First-principles data

SnCl3 [No. 12] | LDA | cell volume per atom: 30.7 Å3/atom
NiCu2Pt [No. 123], in the NiCu2In lattice | r2SCAN | density of states within about 0.2 eV of the Fermi energy: 1.007 states/eV per atom | avg. Fermi velocity v_F: 3.234 10⁵ m/s | spin polarisation in the vicinity of the Fermi level: -50.30 % | largest on-site spin moment: 0.522 μ_B
ruthenium monosilicide [No. 62] | r2SCAN | cell volume per atom: 13.4 Å3/atom
Zn3HgS3Se [Amm2] | PBEsol (remark: doubtful) | ε(0): 11.7
AlNb2Mo3 [No. 65] | PBEsol | density of states within about 0.2 eV of the Fermi energy: 0.791 states/eV per atom | Hill shear modulus: 75.25 GPa | E_Hill: 202.0 GPa | Poisson's ratio (Hill): 0.342 | v_L (polycrystal): 5.993 km s⁻¹ | v_t (polycrystal): 2.938 km s⁻¹
PbSnSSe [R3m], +2.4% biaxial strain in the (0001) plane | r2SCAN | unit cell dimension a: 4.338 Å | lattice constant c: 40.57 Å | ρ_calc: 6.585 g/cc | mean nearest-neighbour distance: 3.002 Å | shortest Se–neighbor distance in the first coordination shell: 3.024 Å | longest Se–neighbour distance in the first coordination sphere: 3.097 Å
Sc4InAl [P-6m2] | MACE-MPA-0 (machine-learned potential) | elastic stiffness coefficient c44: 50.99 GPa | Poisson's ratio (Hill): 0.219 | v_L (polycrystal): 5.738 km s⁻¹ | v_t (polycrystal): 3.443 km s⁻¹ | θ_D from the mean sound velocity: 402.4 K
CuSiO3 [Pmma], +1% biaxial strain in the (001) plane, other dimensions held | SevenNet-0+D3(BJ) (machine-learned potential) (remark: not the ground state) | ΔE vs. the undeformed cell: 1.323 meV per atom | mean in-plane stress σ_∥ (positive = tensile): 1.830 GPa
Mo2RuNi [No. 123] | r2SCAN+rVV10 | cell volume per atom: 13.6 Å3/atom
Cd2Zn2S3Se [No. 35], +3.6% strain along [010], no Poisson relaxation | LDA | ΔE vs. the undeformed cell: 9.601 meV per atom | applied uniaxial stress (σ > 0 for tension): 3.730 GPa
B2NP [No. 31] | HLE17 | calculated lowest direct bandgap: 1.775 eV
SbTeSe [No. 12] | rSCAN | calculated lowest direct bandgap: 0.460 eV
GaAl3N3P [No. 38], under an applied pressure of 6 GPa | HSE12s | cell volume per atom: 12.2 Å3/atom
RbCdPO4 [No. 82] | GW (G0W0 from r2SCAN) | calculated lowest direct bandgap: 6.245 eV
In4GaP4Sb [Imm2], at 4.5 GPa | GW (G0W0 from r2SCAN) | calculated energy band gap: 1.16 eV
RbAu3S2 [No. 164] | PBEsol+D3(BJ) (remark: doubtful: it relaxed to a cell whose proportions differ from the given one's by over 8%; without LO-TO splitting) | maximum zone-center phonon frequency (no LO-TO splitting): 349 1/cm